Formula & Space group & Functional & Mean Ca–neighbor distance (2 nearest neighbors) [Å] & Mean Sr–neighbor distance (2 nearest neighbors) [Å] \\
\hline
Ba$_3$Sr$_2$CaF$_6$ & C2/m, #12 & r2SCAN & 2.287 & 2.411 \\